Simulation summary

GGA-PBEsol predicts that MgCdHg3S5 (space group Imm2, #44) has a calculated band gap of 0.34 eV.

AM05 gives KAlTe2 (space group I4/mcm) (under -2% of biaxial strain in the (001) plane) a calculated widest gap near the Fermi level of 1.685 eV and a calculated gap between filled and empty levels of 1.685 eV.

r²SCAN+rVV10 predicts that a 2D form of Ga6Te3Se2S (remark: doubtful: it includes the strain energy of another functional's geometry) has a formation energy of -0.47 eV per atom.

GGA-PBEsol predicts that NbFeCoSi (space group F-43m, #216) (remark: without LO-TO splitting) has a highest zone-center phonon of 297 cm⁻¹.

HSEsol predicts that the (11-20) ordered HgSe0.5Te0.5 surface (space group P3m1, #156) (4.4 Å film) has a calculated smallest direct gap of 2.266 eV.

HSE06@PBE gives the (100) surface of In2SeS (space group Pmn21) (8.1 Å film) an ionization energy of 5.79 eV.

GGA-PBE predicts that a Si dopant on a N site (Si_N) (site 4 of 4) in Hf3Zr3N4O6 (space group Cm, #8) (1 in 8) has a lattice constant a of 10.63 Å, a lattice constant b of 4.056 Å, a lattice constant c of 10.71 Å and a change in volume per atom of 0.601 %.

SevenNet-l3i5 (machine-learned potential) gives the (0001) D019 Fe3Ga surface (6.2 Å film) a surface energy of 1.68 J/m².

GGA-PBEsol predicts that ordered Sc0.8In0.2N (space group R-3m, #166) has a formation energy of -1.64 eV per atom.

r²SCAN gives the (11-20) CoFe surface (space group P-6m2, #187) (8.7 Å film) (remark: doubtful) a spin polarisation near the Fermi level of -44.81 %.

GGA-PBEsol predicts that a neutral Pb interstitial in PbSiGe2 (space group P-4m2) (32-atom cell, from the pure elements) (remark: doubtful: the cells may differ in a second way, such as a distortion that only some of them made, so their differences needn't come from the stated change) has a formation energy of 1.20 eV.

GGA-PBEsol gives InGaTe5 (space group I-4, #82) a lattice constant a of 7.925 Å, a lattice constant c of 7.065 Å, a density of 6.157 g/cm³, a mean distance to the nearest neighbour of 2.736 Å and a shortest distance between two atoms of 2.665 Å.

LAK predicts that the (10-10) wurtzite AlP surface (space group P63mc, #186) (10.0 Å film) has a calculated smallest direct gap of 2.650 eV. In the lab, bulk AlP (zincblende, F-43m) shows a smallest direct gap of 3.62 eV (300 K, excitonic gap, photoluminescence).

GGA-PBE gives MgZn4S3Se2 (space group R3m, #160) an elastic constant C13 of 36.03 GPa, an elastic constant C33 of 115.8 GPa and an elastic constant C44 of 22.36 GPa.

r²SCAN gives a neutral Ta vacancy (V_Ta) (site 3 of 3) in Ta3Al5 (space group P4/mmm, #123) (32-atom cell, Al-rich) (remark: doubtful: it includes the strain energy of another functional's geometry) a formation energy of 0.38 eV.

DFT-LDA predicts that the (001) ScAg2 surface (space group I4/mmm, #139) (17.9 Å film) has a density of states within about 0.2 eV of the Fermi level of 0.663 states/eV per atom.